Calculated properties

crystal; space group; case; theory; lattice thermal conductivity along the most conductive direction at 300 K from the Boltzmann transport equation with PBEsol [W m⁻¹ K⁻¹]; directionally averaged isotopically pure lattice thermal conductivity κ_lat at 300 K from the Boltzmann transport equation with the PBEsol functional [W m⁻¹ K⁻¹]; four-phonon scattering fraction for heat-carrying phonons at 300 K (BTE, PBEsol) [%]; phonon mean free path at 50% cumulative lattice thermal conductivity at 300 K (BTE, PBEsol) [nm]; lattice thermal conductivity along the a axis at 300 K from the Boltzmann transport equation with the PBEsol functional [W m⁻¹ K⁻¹]; κL along b at 300 K (BTE, PBEsol) [W m⁻¹ K⁻¹]
Ga2GeN4Zn; I-42m; temperature: 300, grain: 20; PBEsol; 92.23; 98.64; 3.8; 364.4; 87.55; 87.55